Calculated properties

According to BEEF-vdW on rescaled rev-vdW-DF2 geometries, substitutional Ni at the Rh site 0.2 Å below the Al/Rh-terminated RhAl(110) surface (remark: the same calculation in rev-vdW-DF2 missed its lab check on pure metals) has a substitution energy relative to bulk Rh and ferromagnetic bulk Ni of 0.81 eV and an E<sub>seg</sub> (vs. equivalent site 4.3 Å deep, negative when this site is preferred) of -0.29 eV. According to RPBE on rescaled rev-vdW-DF2 geometries, a single Pt_Ir defect on a site 4.6 Å under the stepped (211) surface of Ir (remark: the same calculation in rev-vdW-DF2 missed its lab check on pure metals) has a reaction energy ΔE for host + Pt(s) → Pt-substituted host + Ir(s) of 0.27 eV. According to BEEF-vdW on rescaled rev-vdW-DF2 geometries, I incorporated at one Si lattice site in the surface plane of CoSi(100) with mixed Co–Si termination (I displaced from the lattice site after relaxation) (remark: the same calculation in rev-vdW-DF2 missed its lab check on pure metals; the clean slab may be magnetic) has a reaction energy for substituting I for Si, consuming HI(g) and yielding ½ H<sub>2</sub>(g) and Si(s) of -0.23 eV. According to RPBE on rescaled rev-vdW-DF2 geometries, I in place of one Si atom 0.4 Å below the Si-terminated TaSi2(10-12) surface (I relaxes off the site) (remark: the same calculation in rev-vdW-DF2 missed its lab check on pure metals) has a reaction energy for substituting I for Si, consuming HI(g) and yielding ½ H<sub>2</sub>(g) and Si(s) of -0.73 eV and an E<sub>seg</sub> (vs. equivalent site 4.2 Å deep, negative when this site is preferred) of -5.06 eV. At the BEEF-vdW on rescaled rev-vdW-DF2 geometries level, Br in place of one Si atom 4.4 Å below the Si-terminated tetragonal WSi2(112) surface (remark: the same calculation in rev-vdW-DF2 missed its lab check on pure metals) shows a reaction energy for substituting Br for Si, consuming HBr(g) and yielding ½ H<sub>2</sub>(g) and Si(s) of 4.42 eV. According to rev-vdW-DF2, Sn in place of one Co atom in the top plane of the ferromagnetic Co(0001) surface (remark: this method missed its lab check on pure metals) has a substitution energy (Sn taken from solid α-Sn, Co returned to ferromagnetic solid Co) of -1.29 eV and an E<sub>seg</sub> (vs. equivalent site 4.0 Å deep, negative when this site is preferred) of -2.09 eV. At the rev-vdW-DF2 level, Pt-doped Rh(111) (one substitutional Pt in the topmost layer) (remark: this method missed its lab check on pure metals) shows a reaction energy ΔE for host + Pt(s) → Pt-substituted host + Rh(s) of -0.41 eV and an E<sub>seg</sub> (vs. equivalent site 4.3 Å deep, negative when this site is preferred) of -0.34 eV. At the RPBE on rescaled rev-vdW-DF2 geometries level, one substitutional titanium atom on the molybdenum sublattice 2.4 Å below the hexagonal MoSi<sub>2</sub>(10-11) surface terminated by silicon (remark: the same calculation in rev-vdW-DF2 missed its lab check on pure metals) shows a reaction energy ΔE for host + Ti(s) → Ti-substituted host + Mo(s) of -0.02 eV and an E<sub>seg</sub> (vs. equivalent site 4.6 Å deep, negative when this site is preferred) of 0.20 eV. According to r²SCAN+rVV10 on rescaled rev-vdW-DF2 geometries, Cl-doped Ru(10-11) (one substitutional dopant, site 0.3 Å below the surface) (Cl displaced from the lattice site after relaxation) (remark: the same calculation in rev-vdW-DF2 missed its lab check on pure metals) has a reaction energy for substituting Cl for Ru, consuming HCl(g) and yielding ½ H<sub>2</sub>(g) and Ru(s) of -0.57 eV and an E<sub>seg</sub> (vs. equivalent site 4.4 Å deep, negative when this site is preferred) of -5.16 eV. At the RPBE on rescaled rev-vdW-DF2 geometries level, I in place of one Ta atom 2.2 Å below the Ta(110) surface (remark: the same calculation in rev-vdW-DF2 missed its lab check on pure metals) shows a reaction energy for substituting I for Ta, consuming HI(g) and yielding ½ H<sub>2</sub>(g) and Ta(s) of 3.04 eV and an E<sub>seg</sub> (vs. equivalent site 4.6 Å deep, negative when this site is preferred) of 0.60 eV. According to RPBE on rescaled rev-vdW-DF2 geometries, Br-doped Mo(111) (one substitutional Br in the topmost layer) (Br displaced from the lattice site after relaxation) (remark: the same calculation in rev-vdW-DF2 missed its lab check on pure metals; metastable, as the impurity lies lower away from the site) has a reaction energy for substituting Br for Mo, consuming HBr(g) and yielding ½ H<sub>2</sub>(g) and Mo(s) of -1.06 eV and an E<sub>seg</sub> (vs. equivalent site 5.2 Å deep, negative when this site is preferred) of -5.56 eV. According to RPBE on rescaled rev-vdW-DF2 geometries, the Ni_Ti defect 1.0 Å beneath the Si-terminated (111) surface of C54-TiSi<sub>2</sub> (a < b < c setting) (remark: the same calculation in rev-vdW-DF2 missed its lab check on pure metals; the clean surface is partly reconstructed) has a substitution energy relative to bulk Ti and ferromagnetic bulk Ni of 0.75 eV and an E<sub>seg</sub> (vs. equivalent site 4.7 Å deep, negative when this site is preferred) of -1.16 eV.